First-principles data

Compound & Case & Functional & Remark & 0 K thermochemical threshold energy [eV] \\
\hline
gas-phase dissociative ionization e⁻ + Mo(CO)3(CNMe) → Mo(CO)3 + CNMe⁺ + 2 e⁻ & CNMe: methyl isocyanide & ωB97M-V//ωB97X-D3(BJ) & not checked against measurements & 13.09 \\
gas-phase dissociative electron attachment e⁻ + CuH(acac) → Cu(acac) + H⁻ & acac: acetylacetonato & PBE0-D3(BJ)//ωB97X-D3(BJ) & not checked against measurements & 1.36 \\
gas-phase ion-pair formation e⁻ + GePhCl3 → GePhCl2⁺ + Cl⁻ + e⁻ & - & ωB97M-V//ωB97X-D3(BJ) & not checked against measurements & 7.60 \\
the gas-phase dissociative electron attachment e⁻ + MoCl5(OMe2) → MoCl4(OMe2) + Cl⁻ & - & ωB97M-V//ωB97X-D3(BJ) & not checked against measurements & -2.00 \\
gas-phase DI process e⁻ + MoCl(CO)3 → 2e⁻ + MoCl(CO)2⁺ + CO & - & B2GP-PLYP-D3(BJ)//ωB97X-D3(BJ) & not checked against measurements; a ground state's spin is unsure & 9.99 \\
gas-phase DI process e⁻ + Rh(CO)(NH3) → 2e⁻ + Rh(CO)⁺ + NH3 & - & ωB97M-V//ωB97X-D3(BJ) & not checked against measurements; unsure, as CCSD(T) disagrees & 8.93 \\
the gas-phase dissociative electron attachment e⁻ + SiMe(vinyl) → SiMe⁻ + C2H3 & - & r2SCAN-D4//ωB97X-D3(BJ) & not checked against measurements & 2.39 \\
the gas-phase dissociative electron attachment e⁻ + IrOCl3 → IrOCl2⁻ + Cl & - & ωB97M-V//ωB97X-D3(BJ) & not checked against measurements & -0.89 \\
the gas-phase dissociative ionization e⁻ + TeCl → Te + Cl⁺ + 2 e⁻ & - & B2GP-PLYP-D3(BJ)//ωB97X-D3(BJ) & not checked against measurements & 15.46 \\
gas-phase DI process e⁻ + CH2=CF → 2e⁻ + CH2C⁺ + F & parent molecule: 1-fluorovinyl radical & CCSD(T)//ωB97X-D3(BJ) & not checked against measurements & 15.15 \\
gas-phase dissociative electron attachment e⁻ + GeHEt3 → GeEt3⁻ + H & - & r2SCAN-D4//ωB97X-D3(BJ) & not checked against measurements & 2.25 \\
gas-phase ion-pair dissociation e⁻ + SF2Cl → SF2⁺ + Cl⁻ + e⁻ & - & PBE0-D3(BJ)//ωB97X-D3(BJ) & not checked against measurements & 7.71 \\
gas-phase ion-pair formation e⁻ + Si(tBu)Cl3 → Si(tBu)Cl2⁺ + Cl⁻ + e⁻ & - & B2GP-PLYP-D3(BJ)//ωB97X-D3(BJ) & not checked against measurements & 8.21 \\
gas-phase dissociative electron attachment e⁻ + guan → (CH3)2CHNC(N(CH3)2)NC(CH3)2⁻ + H & parent molecule: the neutral radical of the N,N'-diisopropyl-2-dimethylamidoguanidinato ligand & B2GP-PLYP-D3(BJ)//ωB97X-D3(BJ) & not checked against measurements & 1.31 \\
dissociative attachment process e + WHCl2 → Cl + WHCl⁻ in the gas phase & - & PBE0-D3(BJ)//ωB97X-D3(BJ) & not checked against measurements & 3.06 \\
gas-phase dissociative ionization e⁻ + In(iPr-fmd)2 → In(iPr-fmd) + iPr-fmd⁺ (rearranged) + 2 e⁻ & iPr-fmd: N,N'-diisopropylformamidinato & PBE0-D3(BJ)//ωB97X-D3(BJ) & not checked against measurements & 7.19 \\
gas-phase dissociative ionization e⁻ + Sn(OH)(dmap) → Sn(OH)⁺ + dmap + 2 e⁻ & dmap: 1-dimethylamino-2-propoxo & ωB97M-V//ωB97X-D3(BJ) & not checked against measurements & 10.86 \\
gas-phase dissociative electron attachment e⁻ + MoO2Cl(OMe) → MoO2(OMe)⁻ + Cl & - & PBE0-D3(BJ)//ωB97X-D3(BJ) & not checked against measurements & 2.61 \\
gas-phase dissociative electron attachment e⁻ + Sb(OEt) → Sb⁻ + OEt & - & B2GP-PLYP-D3(BJ)//ωB97X-D3(BJ) & not checked against measurements; a structure keeps a stray imaginary mode & 1.55 \\
the gas-phase dissociative ionization e⁻ + RuOF2 → RuOF + F⁺ + 2 e⁻ & - & PBE0-D3(BJ)//ωB97X-D3(BJ) & not checked against measurements; a ground state's spin is unsure & 21.61 \\
gas-phase dissociative ionization e⁻ + CH2=CHCN → C2H3⁺ + CN + 2 e⁻ & parent molecule: acrylonitrile & CCSD(T)//ωB97X-D3(BJ) & - & 14.23 \\
gas-phase dissociative electron attachment e⁻ + Ga(allyl)Me → Ga(allyl) + CH3⁻ & - & CCSD(T)//ωB97X-D3(BJ) & not checked against measurements & 1.12 \\
gas-phase fragmentation of V(SiH3)3 into separated V(SiH3)2⁺ (isomerized) and SiH3⁻ ions by inelastic electron scattering & - & CCSD(T)//ωB97X-D3(BJ) & not checked against measurements; some of this molecule's thresholds have a large triples correction & 6.32 \\
gas-phase dissociative electron attachment e⁻ + IrCp(CO)(PF3) → IrCp(CO)⁻ + PF3 & - & ωB97M-V//ωB97X-D3(BJ) & not checked against measurements & 1.38 \\